Calculations on Tl$_{2}$CeP$_{2}$S$_{7}$ (P2$_{1}$/c) with r2SCAN+rVV10 yield an average net Bader charge per Tl atom of 0.70 e, an average net Bader charge per Ce atom of 1.92 e, an average net Bader charge per P atom of 1.51 e and an average net Bader charge per S atom of -0.90 e.
With r2SCAN, we obtain for CaBe2Ge2-type TbIr2Si2 an average net Bader charge per Tb atom of 1.72 e, an average net Bader charge per Ir atom of -1.99 e and an average net Bader charge per Si atom of 1.13 e.
With r2SCAN, we obtain for ordered Hf$_{0.5}$Zr$_{2.5}$Zn$_{2}$ (P4/mmm) an average net Bader charge per Hf atom of 0.02 e, an average net Bader charge per Zr atom of 0.88 e and an average net Bader charge per Zn atom of -1.11 e.
Calculations on the americium zinc phosphide AmZn$_{3}$P$_{3}$ (Cmcm) with r2SCAN yield an average net Bader charge per Am atom of 1.43 e, an average net Bader charge per Zn atom of 0.65 e and an average net Bader charge per P atom of -1.13 e.
With r2SCAN, we obtain for NaCuZrSe3 (Pnma) an average net Bader charge per Na atom of 0.88 e, an average net Bader charge per Cu atom of 0.30 e, an average net Bader charge per Zr atom of 2.02 e and an average net Bader charge per Se atom of -1.07 e.
With r2SCAN, we obtain for CsAuI4O12 (P-1) an average net Bader charge per Cs atom of 0.92 e, an average net Bader charge per Au atom of 1.27 e, an average net Bader charge per I atom of 2.69 e and an average net Bader charge per O atom of -1.08 e.
Calculations on KHgScCl6 (P-31c) with r2SCAN+rVV10 yield an average net Bader charge per K atom of 0.88 e, an average net Bader charge per Hg atom of 0.98 e, an average net Bader charge per Sc atom of 2.03 e and an average net Bader charge per Cl atom of -0.65 e.
Calculations on Hf2NiGa3 (Cm) with r2SCAN yield an average net Bader charge per Hf atom of 1.44 e, an average net Bader charge per Ni atom of -0.91 e and an average net Bader charge per Ga atom of -0.66 e.
With r2SCAN+U, we obtain for Ni$_{3}$TeO$_{8}$ (P2) an average net Bader charge per Ni atom of 1.52 e, an average net Bader charge per Te atom of 3.43 e and an average net Bader charge per O atom of -1.00 e.
With r2SCAN, we obtain for the Sc-Pt-Al compound Sc$_{2}$PtAl (Pmm2) an average net Bader charge per Sc atom of 1.50 e, an average net Bader charge per Pt atom of -2.38 e and an average net Bader charge per Al atom of -0.63 e.
Calculations on the barium manganese sulfide Ba$_{2}$MnS$_{3}$ (Pnma) with r2SCAN+rVV10 yield an average net Bader charge per Ba atom of 1.47 e, an average net Bader charge per Mn atom of 1.13 e and an average net Bader charge per S atom of -1.35 e.
Calculations on the Ca-Pt-Cu compound Ca$_{2}$PtCu (Amm2) with r2SCAN yield an average net Bader charge per Ca atom of 1.35 e, an average net Bader charge per Pt atom of -1.80 e and an average net Bader charge per Cu atom of -0.90 e.
Calculations on the titanium vanadium antimonide Ti$_{6}$VSb (Amm2) with r2SCAN yield an average net Bader charge per Ti atom of 0.46 e, an average net Bader charge per V atom of -0.96 e and an average net Bader charge per Sb atom of -1.80 e.
Calculations on the Sr-Ni-Sn compound Sr$_{2}$NiSn$_{8}$ (P4/mmm) with r2SCAN yield an average net Bader charge per Sr atom of 1.28 e, an average net Bader charge per Ni atom of -0.34 e and an average net Bader charge per Sn atom of -0.28 e.
Calculations on the tungsten aluminum silicide W$_{2}$AlSi (P4mm) with r2SCAN yield an average net Bader charge per W atom of -0.61 e, an average net Bader charge per Al atom of 1.86 e and an average net Bader charge per Si atom of -0.65 e.
With r2SCAN, we obtain for the molybdenum manganese silicide Mo$_{4}$MnSi$_{3}$ (I4/mcm) an average net Bader charge per Mo atom of 0.34 e, an average net Bader charge per Mn atom of 0.34 e and an average net Bader charge per Si atom of -0.56 e.
With r2SCAN, we obtain for KBaAmWO$_{6}$ (F$\bar{4}$3m) an average net Bader charge per K atom of 0.85 e, an average net Bader charge per Ba atom of 1.61 e, an average net Bader charge per Am atom of 2.10 e, an average net Bader charge per W atom of 3.13 e and an average net Bader charge per O atom of -1.28 e.
Calculations on the Sc-Co compound ScCo$_{2}$ (Fd$\bar{3}$m) with r2SCAN yield an average net Bader charge per Sc atom of 1.47 e and an average net Bader charge per Co atom of -0.73 e.
With r2SCAN, we obtain for the Mn-Pd-Ag compound MnPd$_{3}$Ag (P2$_{1}$/m) an average net Bader charge per Mn atom of 0.95 e, an average net Bader charge per Pd atom of -0.32 e and an average net Bader charge per Ag atom of 0.02 e.
Calculations on the Mg-In-Sn compound Mg$_{15}$In$_{4}$Sn (P4/mmm) with r2SCAN yield an average net Bader charge per Mg atom of 1.14 e, an average net Bader charge per In atom of -3.42 e and an average net Bader charge per Sn atom of -3.48 e.
With r2SCAN, we obtain for the Ba-Sr-Zn compound BaSr$_{2}$Zn$_{3}$ (P4/mmm) an average net Bader charge per Ba atom of 1.02 e, an average net Bader charge per Sr atom of 1.23 e and an average net Bader charge per Zn atom of -1.16 e.
With r2SCAN, we obtain for the W-Rh compound WRh$_{3}$ (P6$_{3}$/mmc) an average net Bader charge per W atom of 1.12 e and an average net Bader charge per Rh atom of -0.37 e.
Calculations on LaAlSe2 (Pm) with r2SCAN yield an average net Bader charge per La atom of 1.67 e, an average net Bader charge per Al atom of 1.12 e and an average net Bader charge per Se atom of -1.39 e.
With r2SCAN, we obtain for the Mg-Ag-Au-Sn compound Mg$_{2}$AgAu$_{4}$Sn (R$\bar{3}$m) an average net Bader charge per Mg atom of 1.64 e, an average net Bader charge per Ag atom of 0.08 e, an average net Bader charge per Au atom of -0.98 e and an average net Bader charge per Sn atom of 0.55 e.